According to revPBE, LiCuHf2Se5 in Cmcm (remark: doubtful) has a hole conductivity effective mass (directional harmonic mean) of 0.417 m_0.

At the revPBE level, ordered Mg0.25Cd0.25Zn0.5S in P3m1, No. 156 shows a hole conductivity effective mass (directional harmonic mean) of 0.551 m_0.

According to RPBE, Cd4TeSe2S in P-42m has a hole conductivity effective mass (directional harmonic mean) of 0.209 m_0.

According to GGA-PBEsol, Cd3F2Br4 in I4/mmm (remark: doubtful) has a hole conductivity effective mass (directional harmonic mean) of 1.360 m_0.

According to rev-vdW-DF2, a 2D sheet of ordered GeS0.5Se0.5 in Pmc21, No. 26 (3 monolayers) has a hole conductivity effective mass (directional harmonic mean) of 0.414 m_0.

At the r²SCAN level, ordered In0.75Al0.25As0.625P0.125Sb0.25 in Imm2, No. 44 shows a hole conductivity effective mass (directional harmonic mean) of 0.087 m_0 and an excess enthalpy over a mechanical mixture of Amm2 In3AlP3Sb and Amm2 In3AlAs3Sb of 1.406 meV atom⁻¹.

At the GGA-PBE level, GaAl5P2As4 in Cm, No. 8 shows a hole conductivity effective mass (directional harmonic mean) of 0.238 m_0, a modulus of rigidity (Hill average) of 42.39 GPa, an isotropic Young's modulus in the Voigt–Reuss–Hill (VRH) scheme of 106.2 GPa, a polycrystalline Poisson's ratio ν (Hill average) of 0.252 and an empirical-model Hv of 6.402 GPa.

At the GGA-PBEsol level, a sheet of α-MoO3 in Pnma (1 layer) shows a hole conductivity effective mass (directional harmonic mean) of 1.171 m_0.